DFT results

crystal & symmetry & theory & result \\
\hline
tetragonal Ti$_2$Mn$_2$CoRhSi$_2$ & No. 115 & r²SCAN & mean Bader charge (Ti) 1.36 e; mean Bader charge (Mn) -0.20 e; mean Bader charge (Co) -0.75 e; mean Bader charge (Rh) -1.27 e; mean Bader charge (Si) -0.15 e \\
tetragonal SrPdCuAs$_2$ & No. 129 & r²SCAN & mean Bader charge (Sr) 1.43 e; mean Bader charge (Pd) -0.46 e; mean Bader charge (Cu) 0.10 e; mean Bader charge (As) -0.54 e \\
tetragonal BaRhGa$_6$ & No. 123 & r²SCAN & mean Bader charge (Ba) 1.16 e; mean Bader charge (Rh) -1.01 e; mean Bader charge (Ga) -0.03 e \\
orthorhombic Y$_3$RuSi$_3$ & No. 62 & r²SCAN & mean Bader charge (Y) 1.57 e; mean Bader charge (Ru) -1.23 e; mean Bader charge (Si) -1.16 e \\
YAu4Zn2 & I4/mmm & r²SCAN & mean Bader charge (Y) 1.86 e; mean Bader charge (Au) -0.73 e; mean Bader charge (Zn) 0.52 e \\
tetragonal CeSbTe & No. 129 & r2SCAN+rVV10 & mean Bader charge (Ce) 1.60 e; mean Bader charge (Sb) -0.52 e; mean Bader charge (Te) -1.08 e \\
tetragonal CoZnGe & No. 131 & r²SCAN & mean Bader charge (Co) -0.25 e; mean Bader charge (Zn) 0.32 e; mean Bader charge (Ge) -0.07 e \\
CoRh4Ir4 & I4/mmm & r²SCAN & mean Bader charge (Co) 0.53 e; mean Bader charge (Rh) 0.01 e; mean Bader charge (Ir) -0.15 e \\